At the ωB97M(2)//PBE0-D3(BJ) level, the gas-phase reaction CoF2 → CoF + F shows a bond dissociation enthalpy, ΔH_298 of 517.0 kJ mol⁻¹.
According to CCSD(T)//PBE0-D3(BJ), the gas-phase reaction WOI4 → WOI3 + I has a bond dissociation enthalpy, ΔH_298 of 115.1 kJ mol⁻¹.
According to CCSD(T)//PBE0-D3(BJ), the gas-phase reaction NbMe5 → NbMe4 + Me (remark: not checked against measurements) has a bond dissociation enthalpy, ΔH_298 of 198.4 kJ mol⁻¹.
At the ωB97M(2)//PBE0-D3(BJ) level, the gas-phase reaction AsH2(vinyl) → AsH2 + vinyl (remark: not checked against measurements) shows a bond dissociation enthalpy, ΔH_298 of 306.2 kJ mol⁻¹.
According to ωB97M-V//PBE0-D3(BJ), the gas-phase reaction WCl3(OH)3 → WCl3(OH)2 + OH (remark: not checked against measurements) has a bond dissociation enthalpy, ΔH_298 of 277.2 kJ mol⁻¹, a Gibbs free energy change of the reaction at 298 K and 1 bar of 227 kJ mol⁻¹, a Gibbs free energy change of the reaction at 500 K and 1 bar of 194 kJ mol⁻¹ and a Gibbs free energy change of the reaction at 700 K and 1 bar of 161 kJ mol⁻¹.
At the ωB97M-V//PBE0-D3(BJ) level, the gas-phase reaction InH3(OMe2) → InH3 + Me2O (remark: this method missed its lab check) shows a bond dissociation enthalpy, ΔH_298 of 57.1 kJ mol⁻¹, a Gibbs free energy change of the reaction at 298 K and 1 bar of 21 kJ mol⁻¹, a Gibbs free energy change of the reaction at 500 K and 1 bar of -5 kJ mol⁻¹ and a Gibbs free energy change of the reaction at 700 K and 1 bar of -30 kJ mol⁻¹.
At the CCSD(T)//PBE0-D3(BJ) level, the gas-phase reaction ZnH(OSiMe3) → ZnH + OSiMe3 (remark: not checked against measurements) shows a bond dissociation enthalpy, ΔH_298 of 474.0 kJ mol⁻¹.
At the ωB97M(2)//PBE0-D3(BJ) level, the gas-phase reaction Ni(PF3)3 → Ni(PF3)2 + PF3 (remark: this method missed its lab check) shows a bond dissociation enthalpy, ΔH_298 of 167.5 kJ mol⁻¹.
At the ωB97M(2)//PBE0-D3(BJ) level, the gas-phase reaction Sb(SMe)3 → Sb(SMe)2 + SMe (remark: not checked against measurements) shows a bond dissociation enthalpy, ΔH_298 of 242.0 kJ mol⁻¹.
At the PBE0-D3(BJ) level, the gas-phase reaction MgCl(NiPr2) → MgCl + NiPr2 (remark: not checked against measurements) shows a bond dissociation enthalpy, ΔH_298 of 281.0 kJ mol⁻¹ and an entropy change of the reaction at 298 K and 1 bar of 163 J/(mol K).
At the ωB97M(2)//PBE0-D3(BJ) level, the gas-phase reaction AlCl2(OMe) → AlCl(OMe) + Cl (remark: not checked against measurements) shows a bond dissociation enthalpy, ΔH_298 of 485.1 kJ mol⁻¹.
According to PBE0-D3(BJ), the gas-phase reaction Sn(acac)2 → Sn(acac) + acac (acac: acetylacetonato) (remark: not checked against measurements) has a bond dissociation enthalpy, ΔH_298 of 336.8 kJ mol⁻¹ and an entropy change of the reaction at 298 K and 1 bar of 212 J/(mol K).